Simulation summary

[hybrid DFT (HSE06)] 4H-SiC, arsenic-vacancy pair (As_Si–V_C), 4H, charge state 0, S = 1/2, hexagonal Si and quasi-cubic C sites, approximately Cs symmetry: total spin population on the As atoms = 0.04 electrons, total spin population on the C atoms = 0.29 electrons, total spin population on the Si atoms = 0.67 electrons
[hybrid DFT (HSE06)] zincblende GaAs in No. 216, vacancy-hydrogen pair (V_As–H_i), defect charge -1, electron spin 1/2, point symmetry ~C1 (remark: this charge is never the stable one): total spin population on the As atoms = 0.35 electrons, total spin population on the Ga atoms = 0.58 electrons, total spin population on the H atoms = 0.07 electrons